Simulation summary

At the HSE06 level, a (010) film of SrTa2O6 (about 8 Å thick (on the ordered crystal's own axes), with V for the outermost Ta) shows a theoretical E_gap of 4.11 eV.
At the PBEsol level, a neutral Te vacancy (next to 3 Zr) in a sheet of Zr2VTe6 (27-atom cell, from the pure elements) shows a formation energy E_f of 2.09 eV.
At the r2SCAN level, SrMg5Se6 (C2/m, no. 12) shows an effective mass of electrons of 0.39 m₀.
According to r2SCAN, a (110)-oriented Sc3CP surface (Cmcm, no. 63) (10.0-Å-thick slab) has a surface formation energy of 1.75 J/m^2.